Computed values

* baddeleyite-type HfO2, magnesium substitutional on hafnium adjacent to an yttrium substitutional on hafnium (Mg_Hf–Y_Hf), net charge -1 e: r²SCAN Bader charge of one Hf atom 4.7 Å from the defect center 2.65 e